Calculated properties

r2SCAN meta-GGA gives Cs2WOBr3Cl2 in Fmm2 a mixing energy relative to Cs₂WOBr₅ and Cs₂WOCl₅ in the I4mm structure of 3.605 meV atom⁻¹.